First-principles data

* LaY (P6₃/mmc), under an applied pressure of 4 GPa: DFT (PBEsol) V/N 30.1 Å3/atom